Calculated properties

crystal  space group  method  volume per atom [A^3/atom]
Hf4MgC2As  P-6m2  DFT-PBEsol  16.8